Simulation summary

Task: estimate the r²SCAN+rVV10 result for Rb2P2S6 (Immm, orthorhombic).
Answer: root-mean-square displacement of Rb along one axis at 298 K 0.169 Å, root-mean-square displacement of P along one axis at 298 K 0.139 Å and root-mean-square displacement of S along one axis at 298 K 0.161 Å

Q: What does r²SCAN+rVV10 give for ordered BaTe0.5Se0.5 (R-3m, rhombohedral)?
A: The root-mean-square displacement of Ba along one axis at 298 K is 0.109 Å, the root-mean-square displacement of Te along one axis at 298 K is 0.110 Å and the root-mean-square displacement of Se along one axis at 298 K is 0.112 Å.

Task: estimate the r²SCAN+rVV10 result for Cs3LaY2S6 (C2/m, monoclinic).
Answer: root-mean-square displacement of Cs along one axis at 298 K 0.130 Å, root-mean-square displacement of La along one axis at 298 K 0.091 Å, root-mean-square displacement of Y along one axis at 298 K 0.089 Å and root-mean-square displacement of S along one axis at 298 K 0.098 Å

Task: estimate the r²SCAN+rVV10 result for Ca3Bi2 (P-3m1, trigonal).
Answer: root-mean-square displacement of Ca along one axis at 298 K 0.142 Å and root-mean-square displacement of Bi along one axis at 298 K 0.129 Å

Task: estimate the r²SCAN+rVV10 result for Mg(ClO3)2·2H2O (P21/c).
Answer: root-mean-square displacement of Mg along one axis at 298 K 0.117 Å, root-mean-square displacement of H along one axis at 298 K 0.201 Å, root-mean-square displacement of Cl along one axis at 298 K 0.119 Å and root-mean-square displacement of O along one axis at 298 K 0.146 Å

Q: What does r²SCAN give for Ag2Sc2GeO6 (C2/m, monoclinic)?
A: The root-mean-square displacement of Ag along one axis at 298 K is 0.119 Å, the root-mean-square displacement of Sc along one axis at 298 K is 0.087 Å, the root-mean-square displacement of Ge along one axis at 298 K is 0.071 Å and the root-mean-square displacement of O along one axis at 298 K is 0.084 Å.

Task: estimate the r²SCAN+rVV10 result for ZnIn2Se4 (P-42m).
Answer: root-mean-square displacement of Zn along one axis at 298 K 0.125 Å, root-mean-square displacement of In along one axis at 298 K 0.114 Å and root-mean-square displacement of Se along one axis at 298 K 0.113 Å

Task: estimate the r²SCAN result for spinel Sn3N4.
Answer: root-mean-square displacement of Sn along one axis at 298 K 0.056 Å and root-mean-square displacement of N along one axis at 298 K 0.064 Å